With revPBE, we obtain for a slab cut parallel to the (001) plane of IrBa2O4 (around 13 Å in thickness, indices relative to the ordered structure's axes, outermost Ba exchanged for Pb) a calculated energy gap of 0.00 eV.

With RPBE, we obtain for a (11-20) slab of TaYC2 (R-3m, no. 166) (d_slab = 6.5 Å) a calculated energy gap of 0.00 eV.